Computed values

Ge2NF (No. 31) was studied in LDA, where its ΔE_f equals -0.82 eV atom⁻¹. Within PBE+U, TlVF4 (C2/c) is found to have a ΔE_f of -2.87 eV atom⁻¹. Within PBE+D3(BJ), PtSnS4 (No. 12) is found to have a ΔE_f of -0.50 eV atom⁻¹. CoCsAsO4 (No. 33) was studied in PBE+U, where its ΔE_f equals -1.83 eV atom⁻¹.